Simulation summary

Q: What does r2SCAN + transition-state theory with a kT/h prefactor give for a Si dangling bond backed by two O and one Si near the SiO₂/Si(001) interface (model 2) (0.9 Å into the amorphous SiO2 from interface 1, total charge 0, reaction: Si-H → bare Si + H in a nearby bond) (remark: one path at one site in one model; more than one step, with one saddle converged; the same calculation in HSE06 missed its lab check)?
A: The log10(k_forward [s⁻¹]), ZPE included, at 125 °C is -24.4, the log10(k_forward [s⁻¹]), ZPE included, at 400 °C is -8.9, the base-10 logarithm of the reverse rate constant (s⁻¹) including zero-point energy at 125 °C is 8.6 and the base-10 logarithm of the reverse rate constant (s⁻¹) including zero-point energy at 400 °C is 10.6.

Q: What does HISS + one-dimensional multiphonon theory with HSE06 coupling give for Sb on Ge's site next to a vacancy of Ge in diamond-cubic Ge (Fd-3m) (net spin 2 μB at charge -1 and 1 μB at charge -2) (remark: the spin is unsure; from an extrapolated curve; other routes probably dominate; such values missed their lab check badly, and real capture can be far faster)?
A: The direct multiphonon-emission cross section for valence-band hole capture at 300 K, q = -2 is 9.9e-20 cm².